DFT results

Crystal & Symmetry & Method & Formation energy [eV atom⁻¹] \\
\hline
MgAs$_2$ & I4$_1$22, #98 & SevenNet-0 (machine-learned potential) & -0.30 \\
SrCaAuSb & F$\bar{4}$3m, #216 & HSE06 & -0.95 \\
Ga2MoVHf2 & P-4m2, tetragonal & HSE06 & -0.43 \\
Co4GaAl2Sn & Pmmm & r2SCAN & -0.23 \\